crystal  symmetry  case  theory  average outward displacement of the defect's nearest neighbors [Å]  largest displacement of a host atom [Å]
CaPdPtGe₂  I4̄m2  neutral Pt vacancy, 25-site supercell  GGA-PBEsol  -0.218  0.221
HgZn₃S₄  R3m  neutral antisite Zn on the Hg sublattice (site 1 of 2), 48-site supercell  HSE  -0.168  0.238
Ga2AlSb3  Pmm2  neutral Al-on-Ga antisite (site 2 of 3), 24-atom cell  r²SCAN  0.011  0.013
CdHg₅Se₂Te₄  Cm  neutral antisite Te on the Se sublattice (next to 4 Hg), 36-site supercell  GGA-PBEsol  0.120  0.150
VGa₂O₄  Imma  neutral O vacancy (next to 2 Ga and 2 V), 28-site supercell  r²SCAN  -0.176  0.253
Ba2Ag4InSn3  P-4m2  neutral Ag vacancy (site 2 of 3), 30-atom cell  r²SCAN  -0.046  0.143
TaVO₅  P4/nmm  neutral antisite vanadium on the Ta sublattice, 28-site supercell  GGA-PBEsol  -0.088  0.178
ZrIr₇  Fm3̄m  neutral Ir vacancy (next to 12 Ir), 32-site supercell  r²SCAN  0.013  0.013